Within r2SCAN+U, cubic perovskite AgNiF₃ (space group #221) is found to have an Ag 4d PDOS per atom integrated over occupied states of 10, a centre of gravity of the occupied Ag 4d states with respect to the top of the valence band of -0.51 eV, a Ni 3d PDOS per atom integrated over occupied states of 8.1, a centre of gravity of the occupied Ni 3d states with respect to the top of the valence band of -1.63 eV, a F 2p PDOS per atom integrated over occupied states of 5.7 and a centre of gravity of the occupied F 2p states with respect to the top of the valence band of -3.29 eV.